the second intermediate in the aqueous cleavage of the Ge-Ge bond of Ge(OGeH3)3-GeH3 (a cluster model of germanium under its native oxide) by F⁻, 3 further explicit waters, etchant at 1 mol/L, associative path; at this point: with the bond broken and a new group on the center; ωB97M-V/SMD//B3LYP-D4; IAO atomic charge at the Ge centre: 1.79 e; IAO-derived partial atomic charge on the Ge being displaced: -0.39 e; Wiberg bond order (WBO) of the new germanium–fluorine bond: 0.60
second saddle point along the reaction coordinate for Ge–Si cleavage by NH2O⁻ in water (SiGe modeled as a GeH(SiH3)2-SiH3 cluster), 3 further explicit waters, etchant at 1 mol/L, direct path with no adduct; at this point: Ge-O forms and H transfer; ωB97M-V/SMD//B3LYP-D4; IAO atomic charge at the Ge centre: 0.47 e; IAO-derived partial atomic charge on the Si being displaced: 0.03 e; WBI of the forming Ge–O bond: 0.20
second intermediate in the aqueous cleavage of the Ge-Ge bond of GeH3-GeH3 (a cluster model of germanium) by F⁻ with NH4⁺, 3 further explicit waters, etchant at 1 mol/L, its parts already together, direct path with no adduct; at this point: with the bond broken and a new group on the center; ωB97M-V/SMD//B3LYP-D4; IAO atomic charge at the Ge centre: 0.84 e; IAO-derived partial atomic charge on the Ge being displaced: -0.39 e
fourth transition state in the aqueous cleavage of the Ge-Ge bond of Ge(OH)-Ge at a corner of a ten-atom cage cut from germanium and capped with H, as on a (111) face (a cluster model of germanium) by HF2⁻, 3 further explicit waters, etchant at 1 mol/L, associative path; at this point: H transfer; ωB97M-V/SMD//B3LYP-D4; IAO atomic charge at the Ge centre: 0.94 e; IAO-derived partial atomic charge on the Ge being displaced: -0.19 e
third transition state in the aqueous oxidation of the Ge-Si bond of Ge(SiH3)3-SiH3 (a cluster model of SiGe) by H2O2 with NH3, 3 further explicit waters, etchant at 1 mol/L, its parts already together, multistep oxidation; at this point: Ge-O forms and O-O breaks; ωB97M-V/SMD//B3LYP-D4; IAO atomic charge at the Ge centre: -0.57 e; IAO-derived partial atomic charge on the Si being displaced: 1.02 e; WBI of the forming Ge–O bond: 0.09